Calculated properties

[HSE06] hexagonal La2O3 [P-3m1], Zr on La's site next to a vacancy of O, charge +2, spin 1/2, on the O site with 4 La at a mean 2.39 Å, about C3v symmetry: net spin on all the La atoms = 0.65 electrons, net spin on all the O atoms = 0.30 electrons, net spin on all the Zr atoms = 0.05 electrons